Task: estimate the DFT (r2SCAN) result for triclinic Na2HgSnS4 (P-1).
Answer: density ρ 4.65 g/cm³, energy above the lowest-energy combination of other phases 62 meV atom⁻¹ and cohesion energy 2.98 eV atom⁻¹

Task: estimate the DFT (PBE) result for rhombohedral CaY2As2Br2 (R-3m).
Answer: density ρ 4.08 g/cm³, energy above the lowest-energy combination of other phases 143 meV atom⁻¹ and cohesion energy 4.35 eV atom⁻¹

Q: What does rev-vdW-DF2 give for rhombohedral LiBa2Pt3 (R-3m)?
A: The density ρ is 11.31 g/cm³, the energy above the lowest-energy combination of other phases is 50 meV atom⁻¹ and the total DOS at the Fermi energy is 0.62 per eV per atom.

Q: What does r²SCAN+rVV10 give for monoclinic MnCoSi2 (P2_1)?
A: The density ρ is 6.39 g/cm³, the energy above the lowest-energy combination of other phases is 43 meV atom⁻¹, the cohesion energy is 4.92 eV atom⁻¹ and the total DOS at the Fermi energy is 0.30 per eV per atom.

Task: estimate the r²SCAN+U result for Ca2HfMoO6 (P21/c).
Answer: density ρ 6.05 g/cm³ and energy above the lowest-energy combination of other phases 10 meV atom⁻¹

Task: estimate the DFT (r2SCAN) result for trigonal CaMnNi2P2 (P-3m1).
Answer: density ρ 5.15 g/cm³, cohesion energy 4.38 eV atom⁻¹ and total DOS at the Fermi energy 0.42 per eV per atom

Q: What does DFT (r2SCAN) give for tetragonal Na7BaUP (P4/nmm)?
A: The density ρ is 2.54 g/cm³, the energy above the lowest-energy combination of other phases is 64 meV atom⁻¹, the cohesion energy is 2.08 eV atom⁻¹ and the total DOS at the Fermi energy is 0.58 per eV per atom.

Task: estimate the DFT (PBE) result for Si2ON2 (Cmc21).
Answer: density ρ 2.73 g/cm³ and cohesion energy 6.17 eV atom⁻¹
In the lab, Si2ON2 (Cmc21) shows a density of 2.81 g/cm³ (orthorhombic, theoretical density).

Q: What does DFT (r2SCAN) give for ScMgRhPb (F-43m)?
A: The density ρ is 8.18 g/cm³, the cohesion energy is 3.91 eV atom⁻¹ and the total DOS at the Fermi energy is 0.505 per eV per atom.

Task: estimate the DFT (r2SCAN) result for Ti2Sn3 (Cmce).
Answer: density ρ 7.17 g/cm³, energy above the lowest-energy combination of other phases -12 meV atom⁻¹, cohesion energy 4.13 eV atom⁻¹ and total DOS at the Fermi energy 0.39 per eV per atom

Task: estimate the r²SCAN+rVV10 result for orthorhombic TlCl (Pnma).
Answer: density ρ 6.74 g/cm³, energy above the lowest-energy combination of other phases 18 meV atom⁻¹ and cohesion energy 3.03 eV atom⁻¹
When TlCl (Pm-3m) is measured, the density is 7 g/cm³ (288 to 298 K) and the cohesive energy is 508 kJ/mol, or 2.63 eV per atom (heats of formation).

Task: estimate the r²SCAN+D4 result for tetragonal GeS2 (P4_2/nmc).
Answer: density ρ 3.39 g/cm³ and energy above the lowest-energy combination of other phases 29 meV atom⁻¹
As measured, GeS2 (orthorhombic, Fdd2) has a density of 2.94 g/cm³ (287 K).

Task: estimate the DFT (PBE) result for orthorhombic Zr3TaNi2 (Fmm2).
Answer: density ρ 8.98 g/cm³, energy above the lowest-energy combination of other phases 42 meV atom⁻¹, cohesion energy 6.32 eV atom⁻¹ and total DOS at the Fermi energy 0.87 per eV per atom

Task: estimate the DFT (r2SCAN) result for monoclinic Li5CSe2 (C2/m).
Answer: density ρ 2.59 g/cm³, energy above the lowest-energy combination of other phases 16 meV atom⁻¹ and cohesion energy 3.65 eV atom⁻¹

Task: estimate the DFT (r2SCAN) result for SrRuGeF (P4/nmm).
Answer: density ρ 6.11 g/cm³, energy above the lowest-energy combination of other phases 70 meV atom⁻¹, cohesion energy 5.08 eV atom⁻¹ and total DOS at the Fermi energy 0.34 per eV per atom

Task: estimate the r²SCAN+rVV10 result for monoclinic CuTe2Cl (P2_1).
Answer: density ρ 5.24 g/cm³ and cohesion energy 2.97 eV atom⁻¹